| Formula | Symmetry | Functional | Field gradient Vzz (C) [×10²¹ V/m²] | Field gradient's asymmetry (C) | Field gradient Vzz (Bi) [×10²¹ V/m²] | Field gradient's asymmetry (Bi) | Quadrupole coupling size (Bi) [MHz] | Highest NQR line (Bi) [MHz] |
|---|---|---|---|---|---|---|---|---|
| Y4C2Bi | Cmcm, No. 63 | r2SCAN | -0.46 | 0.70 | -16.2 | 0.33 | 165 | 27.2 |